interstitial B at the coincidence interface of tetragonal MoSi2(110) with TiN(001) (one solute atom per 1.06 nm², with TiN strained 2.7% and -3.8% to fit a 6:12 surface-cell match at 1.7° rotation) was studied in r2SCAN meta-GGA (remark: not checked against measurements; an idealized interface, with no sites tried inside the TiN), where its free-surface segregation energy from an interstitial site in bulk MoSi2 (negative if bound) (solute on the MoSi2 fracture surface) equals -1.58 eV.
an Al atom replacing Si at the coincident-lattice interface between tetragonal WSi₂(110) and the Si-terminated (111) face of 3C-SiC (solute at the most compressed of the Si sites, 0.71 nm² of interface per solute, matching 4:9 surface unit cells, rotated 0.2°, SiC at -1.7% and -2.5% strain) was studied in r2SCAN meta-GGA (remark: not checked against measurements; an idealized interface, with no sites tried inside the SiC), where its segregation energy from a substitutional site in bulk WSi2 (negative if bound) equals 0.66 eV.
Within r2SCAN+rVV10, the reaction Ge-Se + HF → Ge-F + H-Se of one molecule with one Ge-Se bond in amorphous GeSe network (at one 2.4 Å bond picked as typical, with the attacked Ge bonded to 2 Se and 2 Ge, and the leaving Se to 2 Ge at an angle of 96° to the bond, with the molecule beside it, before it reacts) (remark: a learned potential made the glass) is found to have a distance from the attacked Ge to the leaving Se of 2.39 Å, a distance from the attacked Ge to the molecule's F of 4.77 Å, a distance from the molecule's F to the transferred H of 0.97 Å and a distance from the leaving Se to the transferred H of 3.29 Å.
Within r2SCAN meta-GGA, a Si dangling bond (backed by two Si and one O) with added O near the interface of HfSiO4 on Si(001) (0.6 Å deep in Si, interface 2, bottom Si(001)/HfSiO₄ interface) (remark: one site in one model; shallow levels aren't counted; a lower structure may be missing; the passivant also bonds to other atoms; includes a wider rearrangement of the stack) is found to have a stable charge across the gap of Si of -1 e.
Within LAK on r2SCAN geometries, an O atom (bonded to 1 In, 1 Ga and 1 Zn; 1.65 Å from the defect) at interstitial H (charge +1; as a hydroxyl; nearest metals Ga at 2.4 Å, Ga at 2.4 Å, Zn at 2.6 Å, Zn at 2.7 Å and In at 2.8 Å) in amorphous mixed oxide of indium, gallium and zinc in the atomic proportions 1:2:1 (remark: such values missed their lab check; a learned potential made the glass) is found to have a quadrupole coupling C_Q of ¹⁷O of 3.34 MHz.
Within ωB97M-V/C-PCM//B3LYP-D4, F⁻-induced Sc–O bond scission in the Sc₂O₃ model cluster ScF₂(H₂O)-OSc(OH)₂(H₂O) in water (pathway with the entering group first bound to the metal, at 1 M etchant with 3 more explicit waters) (remark: this method missed its lab check; the metal has fewer neighbors than in many solids, so may react far more easily than its film; the metal may hold too few waters; ωB97M-V's barriers on metals are below measured ones; forms with a further bridge, which can be much lower, were left out) is found to have a Gibbs energy barrier at 25 °C (largest rise from the reactants or any minimum reached first) of 54.0 kJ/mol and a log10 of the Eyring rate per bond in s⁻¹ (25 °C, 1 mol/L of etchant) of 3.3.
Within TASK, the P vacancy-F complex in the near-interface region of Al₂O₃ on In-terminated (001) InP (2.0 Å from interface 1 into the InP, whose upper (001) face is cation-terminated and abuts Al₂O₃) (remark: one site in one model; a metastable level in HSE06; includes a wider rearrangement of the stack; its depth differs with its charge; the same calculation in HSE06 missed its lab check) is found to have a transition level above valence band of InP (+2/+1) of 1.04 eV and a transition level above valence band of InP (0/-1) of 1.59 eV.
The F–H complex (F_{O}–Hᵢ) in wurtzite beryllia (P6₃mc) (charge 0, Cs symmetry, local vibrational mode: the highest of 3, an asymmetric Be-H-Be stretch) was studied in r2SCAN meta-GGA, where its share of the mode's kinetic energy (on the defect's H) equals 0.97 and its angle of the motion from the c axis (for the defect's H) equals 90 degrees.
F trapped at a vacancy of Si in Ti5Si3 (P63/mcm) (F next to 3 Ti, including the vacancy's formation, F taken from HF with release of H2, removed Si referred to the pure element) was studied in PBEsol on rescaled r2SCAN geometries (remark: not checked against measurements), where its solution energy (without zero-point energy) equals 2.84 eV and its solution energy (with zero-point energy from r2SCAN) equals 2.78 eV.
the intermediate in the aqueous cleavage of the Ge-Ge bond of GeH3-GeH3 (a cluster model of germanium) by water (helped by NH3) (3 further explicit waters, etchant at 1 mol/L, direct path with no adduct; at this point: with the bond broken and a new group on the center) was studied in ωB97M-V/SMD//B3LYP-D4, where its intrinsic atomic orbital charge on the central Ge equals 0.81 e, its intrinsic atomic orbital charge on the leaving Ge equals -0.39 e and its Ge-O Wiberg bond order (new bond) equals 0.71.
Within r2SCAN+rVV10, the reaction O-W(NtBu)2(NMe2)* + H2O2 → O-W(NtBu)2(OOH)* + HNMe2 (co-reactant's ligand exchange; following O-H* + W(NtBu)2(NMe2)2 → O-W(NtBu)2(NMe2)* + HNMe2; the grafted W is bonded to one O of the surface) on α-cristobalite SiO₂(101) with a single-silanol surface concentration of 4.9 × 10¹⁴ cm⁻² (1.63 nm² supercell) (remark: charges from the smooth valence density) is found to have a Bader charge of the reacting W atom at the transition state of 2.54 e and a Bader charge of the reacting N atom at the transition state of -1.23 e.
Within G0W0 from r2SCAN + r2SCAN relaxation energies, the Pt interstitial in HZO (P2₁) (chemically ordered alloy) (remark: a lower state may be missing; spin-orbit coupling matters here, and is left out; less sure for a partly filled d or f shell; an unsure finite-size correction; the host's gap may be too narrow; not converged with the cell's size; not checked against measurements) is found to have a transition level above valence band (+4/+2) of 1.55 eV.
Within r2SCAN+rVV10, GaSe (P63/mmc) (β-GaS-type structure) is found to have a Bader charge of Se (on the site beside 3 Ga) of -0.73 e and a Bader charge of Ga (on the site beside 1 Ga and 3 Se) of 0.73 e.
The recoil ejection of Cl from the surface of Si(110), with one H on each top Si atom, then modified (added HCl: 1.6 per nm²) (kick along the outward normal to the Cl atom, which has 1 Cl-Si bond to the surface and is outermost, 1.25 nm² cell at 0 K) was studied in r2SCAN meta-GGA, where its length of its Cl-Si bond to the surface (before the kick) equals 2.06 Å and its Bader charge of the kicked Cl (before the kick) equals -0.75 e.
Cl substituting for Cu at the Σ5 (310)[001] symmetric tilt grain boundary in fcc Cu (one Cl atom per 0.20 nm² of boundary, pulled along its normal at 0 K with the lateral lattice held, 40-site bicrystal 3.6 Å across at its narrowest with boundaries 12 Å apart) was studied in RPBE (remark: not checked against measurements; the boundary with Cl rearranged before its highest stress), where its change in the ideal tensile strength from the clean boundary's equals -53.4 %.
SiH₂(OH)–GeH₃ + H2O (aqueous Si–Ge cleavage assisted by H₃PO₄, SiGe cluster model) (1 M etchant, +3 explicit H2O, direct reaction, no adduct formed) was studied in B3LYP-D4/C-PCM (remark: this method missed its lab check; ωB97M-V's barriers for Ge and SiGe are far above those from measured etch rates), where its Gibbs energy rise at 25 °C (between the two points that set ωB97M-V's barrier) equals 101.3 kJ/mol.
Sr,Ta-codoped polar orthorhombic ZrO₂ (Pca2₁) with 6.25% Sr and 12.5% Ta on the cation sites (unstressed, disorder represented by a single Zr₂₆Ta₄Sr₂O₆₄ quasirandom cell) was studied in GGA-PBEsol (remark: not checked against measurements), where its lattice constant a equals 5.267 Å, its lattice constant b equals 5.061 Å and its lattice constant c equals 5.110 Å.
The Mg–vacancy complex (Mg_{Al}–V_{Al}) in aluminum nitride (charge -1, spin 3/2, about Cs symmetry, nucleus: N with 2 Al at 1.83 Å and 1 Mg at 2.02 Å, with the most spin) was studied in HSE06 hybrid DFT, where its net p spin on the atom (in its PAW sphere) equals 0.506 electrons.
Within r2SCAN meta-GGA, La diffusion via vacancies in niobium trialuminide (I4/mmm) (Al sublattice, paired with V_Al, rich limits at the elemental references or the onset of spontaneous vacancy formation, other compounds not considered) (remark: this method missed its lab check; diffusion in real samples may be far faster) is found to have an activation energy of diffusion with equilibrium vacancies (Nb-rich) of 3.05 eV and an activation energy of diffusion with equilibrium vacancies (Al-rich) of 3.70 eV.
chlorine substituting for scandium at the coincidence interface of Al₃Sc(111) with N-terminated wurtzite-type AlN(0001̄) (one solute atom per 1.16 nm², with AlN strained 3.2% and 3.2% to fit a 4:13 surface-cell match at 13.9° rotation) was studied in r2SCAN meta-GGA (remark: not checked against measurements; an idealized interface, with no sites tried inside the AlN; a lower, rearranged form isn't counted; the conductor would break within itself first; the fracture surfaces are metastable), where its free-surface segregation energy from a substitutional site in bulk Al3Sc (negative if bound) (solute on the Al3Sc fracture surface) equals -4.38 eV.
the reaction Ru(Me-amd)2(CO)2* → Ru(Me-amd)(CO)2* + Me-amd* on Ru(0001) precovered with 3.8 NH per nm² (1.59 nm² cell, Me-amd: N,N'-dimethylacetamidinate) was studied in r2SCAN+rVV10//rev-vdW-DF2 (remark: the same calculation in rev-vdW-DF2 missed its lab check on clean surfaces' barriers; the barrier may be far too high, as the path may not begin at the reactant's lowest pose; DFT didn't follow the whole path), where its activation barrier from the adsorbed reactant equals 0.64 eV and its energy of the transition state relative to the gas-phase reactant equals -3.81 eV.
a N_3≡Zn configuration, Zn substituting for the dangling-bond Ga, near the interface of SiO₂ on the polar Al₀.₂₅Ga₀.₇₅N faces (0.6 Å inside Al₀.₂₅Ga₀.₇₅N from interface 1, where its (0001) metal face meets SiO₂) was studied in HISS (remark: one site in one model; a hybrid's energy for a metal is a doubtful reference; not checked against measurements), where its passivation reaction energy (negative if exothermic) exchanging atoms with hcp Zn and α-Ga (Fermi level at mid-gap of Al0.25Ga0.75N) equals 0.48 eV.
Within r2SCAN on HSE06 geometries, the P–Y complex (P_{Si}–Y_{Zr}) in zircon (ZrSiO₄) (charge +1, spin 1/2, about Cs symmetry, nucleus: Zr with 8 O at 2.06 to 2.28 Å, 2.28 Å from the atom with the most spin) is found to have a quadrupole coupling eQVzz/h of ⁹¹Zr of -19.9 MHz and a net spin on the atom (in its Voronoi cell) of -0.009 electrons.
a Ga vacancy near the GaN(11̄00)/SiO₂ interface (6.2 Å from interface 2 on the GaN side, site with 4 N neighbors) was studied in HSE06 hybrid DFT (remark: one site in one model; this method missed its lab check), where its isotropic N-14 hyperfine coupling of the atom with the most spin (charge state -2) equals 40.0 MHz.
Within r2SCAN+rVV10, a neutral B atom on Al's site in H-covered AlN(0001)-2×2 with N adatoms (1.00 nm² cell) is found to have a mean length of the B atom's bonds to the host (in the top atomic layer (a covered site)) of 1.64 Å and a mean length of the B atom's bonds to the host (in the fifth atomic layer) of 1.67 Å.
Within rev-vdW-DF2, C₂H₅* on CH₂CHCH₂-precovered Mo(110), 2.7 CH₂CHCH₂ nm⁻² (surface cell area 1.12 nm²) (remark: this method missed its lab check on clean surfaces) is found to have a formation energy (against CH4(g) and H2(g)) of 0.66 eV and a change in adsorption energy from the clean surface (positive if weaker) of 0.26 eV.
One excess Ir atom in niobium monocarbide (Fm3̄m) (kick-out configuration on an C site) was studied in r2SCAN meta-GGA, where its Bader charge of Ir equals -1.17 e, its magnetic moment of Ir equals 0 μB, its relaxation volume equals 21.5 Å³, its shortest Ir-C distance equals 2.07 Å and its shortest Ir-Nb distance equals 2.45 Å.
Within HSE06 hybrid DFT, the Mg–Si complex (Mg_{Al}–Si_{Al}) in sapphire (aluminum oxide) (charge +1, spin 1/2, about C1 symmetry, nucleus: Al with 6 O at 1.83 to 2.05 Å, 2.05 Å from the atom with the most spin) is found to have a quadrupole coupling eQVzz/h of ²⁷Al of 3.47 MHz, a field-gradient asymmetry η of 0.66, a net spin on the atom (in its Voronoi cell) of -0.005 electrons, a net s spin on the atom (in its PAW sphere) of -0.001 electrons, a net p spin on the atom (in its PAW sphere) of -0.002 electrons and a net d spin on the atom (in its PAW sphere) of -0.001 electrons.
Al(C2H5)3 adsorbed on Al/Ni-terminated NiAl(110) precovered with 1.2 acac per nm² (1.64 nm² cell, acac: acetylacetonate) was studied in rev-vdW-DF2, where its shortest bond from adsorbate Al to surface Ni equals 2.42 Å, its shortest bond from adsorbate Al to surface Al equals 2.84 Å, its shortest bond from adsorbate C to surface Al equals 2.15 Å, its longest Al-C bond length within the adsorbate equals 2.40 Å and its C-C bond length within the adsorbate equals 1.53 Å.
Within rev-vdW-DF2, CHCF₂ adsorbed on the Rh (100) facet (remark: this method missed its lab check) is found to have a formation energy (against CH4(g), HF(g) and H2(g)) of 2.82 eV.
Be on Ga's site in GaAlSb2 (P-4m2) (an ordered alloy, in the growth that favours it most, with chemical potentials relative to the elements of 0 eV for Be and -0.41 eV for Ga) was studied in r2SCAN+rVV10 with HSE06 band edges (remark: not checked against measurements), where its formation energy with Fermi level at valence band top (charge -1) equals 0.68 eV and its formation energy with Fermi level in mid gap equals 0.13 eV.
gaseous Hf(NHtBu)(OMe)3 (name: (tert-butylamido)trimethoxohafnium) was studied in ωB97M-V without VV10//ωB97X-D3(BJ) (remark: not checked against measurements), where its mean static electronic polarizability equals 22.7 Å³.